First-principles data

formula & theory & V_T [V] & log10 of the gate leakage current density [A/cm²] & number of channel carriers per unit area [10¹²/cm²] & effective work function φ_eff [eV] \\
\hline
TiN electrode on a dielectric bilayer of 1.8 nm HfO₂ and 0.5 nm SiO₂ with 1 lanthanum, 3 nitrogen and 4 tungsten atoms in the capping, oxygen and contact planes respectively & VASP (PBE) & -0.399 & 0.0962 & 21.8 & 3.80 \\